Simulation summary

Within r2SCAN+rVV10, HoErCBr₂ (P3m1, #156) is found to have an electron effective mass in the ab plane of 0.35 m₀ and an electron mass parallel to the c-axis of 2.4 m₀.

Rb2HAsO4·6H2O (Cc) was studied in r2SCAN meta-GGA, where its electron effective mass at 2° from [101̄] equals 0.54 m₀, its electron mass parallel to the b-axis equals 0.55 m₀ and its electron effective mass at 17° from [101] equals 0.56 m₀.

Within r2SCAN+rVV10, Tl2SiSe2S (C2/m) is found to have an electron effective mass at 2° from the c axis of 0.45 m₀, an effective electron mass at 2° to the a* axis of 0.64 m₀ and an electron mass parallel to the b-axis of 0.96 m₀.

defect chalcopyrite zinc gallium telluride was studied in r2SCAN+rVV10, where its electron effective mass in the ab plane equals 0.45 m₀ and its electron mass parallel to the c-axis equals 0.33 m₀.

Within r2SCAN meta-GGA, Ta₃Sb(PO₄)₆ (R3, #146) is found to have an electron effective mass in the ab plane of 5.1 m₀ and an electron mass parallel to the c-axis of 9.4 m₀.

KCoHfS3 (P21/m) was studied in r2SCAN meta-GGA, where its electron mass parallel to the b-axis equals 0.33 m₀, its effective electron mass at 7° to the a* axis equals 1.0 m₀ and its electron effective mass at 7° from the c axis equals 3.0 m₀.

C₁₆H₁₂ClN₃S (P1̄, #2) was studied in r2SCAN+rVV10, where its electron effective mass at 7° from [110] equals 4.8 m₀ and its electron effective mass at 16° from [11̄0] equals 36 m₀.

Na₂LiPSe₄ (I4̄, #82) was studied in r2SCAN+rVV10, where its electron effective mass in the ab plane equals 0.77 m₀ and its electron mass parallel to the c-axis equals 0.61 m₀.

Li2PrNpO2Se2 (P4mm) was studied in r2SCAN meta-GGA, where its electron effective mass in the ab plane equals 0.39 m₀ and its electron mass parallel to the c-axis equals 0.99 m₀.

Within r2SCAN+rVV10, NH4CuPO4·H2O (Pmn21) is found to have an effective electron mass in the a direction of 2.1 m₀ and an electron mass parallel to the c-axis of 6.5 m₀.

Within r2SCAN meta-GGA, Rb3Pm(BO3)2 (P-3m1) is found to have an electron effective mass in the ab plane of 0.66 m₀ and an electron mass parallel to the c-axis of 0.41 m₀.

K3LaO3 (Imma) was studied in r2SCAN meta-GGA, where its electron mass parallel to the c-axis equals 0.53 m₀, its effective electron mass in the a direction equals 0.69 m₀ and its electron mass parallel to the b-axis equals 0.69 m₀.

Within r2SCAN meta-GGA, the barium ruthenium oxide Ba₂Ru₇O₁₈ (P1̄, #2) is found to have an effective mass of electrons at an angle of 6° to the crystallographic b axis of 2.8 m₀, an electron effective mass at 37° from c* of 6.8 m₀ and an effective electron mass at 43° to the a* axis of 35 m₀.

the copper fluoride Cu₂F₅ (P1̄, #2) was studied in r2SCAN meta-GGA, where its electron effective mass at 24° from [101] equals 1.8 m₀, its electron effective mass at 19° from [11̄1̄] equals 4.4 m₀ and its effective mass of electrons at an angle of 19° to the crystallographic b axis equals 6.3 m₀.

CsNp(PO₄)₂ (P3̄, #147) was studied in r2SCAN meta-GGA, where its electron effective mass in the ab plane equals 14 m₀.

Within r2SCAN+rVV10, Hg2GeSe4 (I-4) is found to have an electron effective mass in the ab plane of 0.099 m₀ and an electron mass parallel to the c-axis of 0.11 m₀.